First-principles data

interstitial Li atom in amorphous hydrogenated silicon carbonitride, a-SiCN:H, containing 39 at.% H, q = +1, mean over supercells | r2SCAN+rVV10 on r2SCAN geometries (remark: not checked against measurements; the glass is a bond-switching model) | ΔE‡ for 10 Å migration from the lowest-energy site: 1.06 eV